Simulation summary

formula & space group & system & method & remark & ΔEf [eV atom⁻¹] & experimental value \\
\hline
SnCuPF & P4/mmm, No. 123 & - & PBEsol & - & -0.7 & - \\
AlScInN₃ & C2/m, No. 12 & ordered C2 structure with 57% unlike-atom pairs & vdW-DF-C09 & doubtful: it includes the strain energy of another functional's geometry & -1.3 & - \\
TiSnS₄ & P3m1, No. 156 & - & PET-OMAD-S+D3(BJ) (machine-learned potential) & - & -1.0 & - \\
Hf3TiSSe7 & - & sheet & BLYP & doubtful: it includes the strain energy of another functional's geometry & -1.3 & - \\
KMgLuH6 & P3m1 & - & r2SCAN & - & -0.3 & - \\
Ga₈P₅As₃ & Pm, No. 6 & - & r2SCAN+rVV10 & doubtful: it includes the strain energy of another functional's geometry & -0.5 & - \\
NiAg & R3̄m, No. 166 & - & r2SCAN & - & 0.3 & - \\
SnSi₄C₅ & P3m1, No. 156 & - & PBE & doubtful: it includes the strain energy of another functional's geometry & 0.1 & - \\
Li₂TiWO₆ & P4/m, No. 83 & - & r2SCAN+rVV10 & - & -2.6 & - \\
TaNbP₂ & P4/mmm, No. 123 & - & PBE & - & -0.5 & - \\
Co7Ge2Si2 & P3m1 & - & SevenNet-l3i5 (machine-learned potential) & - & -0.2 & - \\
LiCaIn2 & F-43m & - & PW91 & - & -0.3 & - \\
WNbS₃Se & P3m1, No. 156 & - & PBE & doubtful: it includes the strain energy of another functional's geometry & -0.9 & - \\
InAlAsSb & Pm, No. 6 & - & r2SCAN & - & -0.3 & - \\
PdSb & F4̄3m, No. 216 & - & PBE & - & 0.0 & - \\
GeSi₂O₆ & C2, No. 5 & - & PBEsol & - & -2.5 & - \\
Mn3Pd4NiGe2 & R-3m & - & PBE & - & -0.2 & - \\
Mg₂HfSnO₆ & P4/mmm, No. 123 & - & MACE-MPA-0 (machine-learned potential) & - & -2.2 & - \\
PdNi₇Si₈ & Pm, No. 6 & - & PBE & - & -0.5 & - \\
TiGe & P4/nmm, No. 129 & - & PBE & doubtful: it includes the strain energy of another functional's geometry & -0.4 & - \\
K4MnSi2O7 & P-1 & - & PBE+U & - & -2.5 & - \\
cubic perovskite PbSnO3 & Pm-3m & - & PBE & - & -1.4 & - \\
Sn₇C & Amm2, No. 38 & - & r2SCAN & - & 0.4 & - \\
orthorhombic SrHfO₃ & Pnma, No. 62 & - & PBEsol & - & -3.5 & formation enthalpy -426.26 kcal/mol (298 K) \\
PbHfO₂S & P4/mmm, No. 123 & - & LAK & - & -2.3 & - \\
Sc₂InN₃ & C2/m, No. 12 & ordered C2/m structure with 50% unlike-atom pairs & LAK & doubtful: it includes the strain energy of another functional's geometry & -1.4 & - \\
AuPd₃Sn₄ & C2/m, No. 12 & - & r2SCAN & doubtful: it includes the strain energy of another functional's geometry & -0.4 & - \\
Mg₆SnAs & Amm2, No. 38 & - & PBEsol & - & -0.1 & - \\
InAlS₃ & R32, No. 155 & - & r2SCAN & doubtful: it includes the strain energy of another functional's geometry & -1.0 & - \\
PbGe₂C & P3m1, No. 156 & - & MACE-MPA-0 (machine-learned potential) & doubtful: it includes the strain energy of another functional's geometry & 0.5 & - \\
MgSn₃O₄ & I4mm, No. 107 & - & LDA & doubtful: it includes the strain energy of another functional's geometry & -1.8 & - \\
Ga₄TeSeS₂ & P3m1, No. 156 & - & PBE+D3(BJ) & - & -0.5 & - \\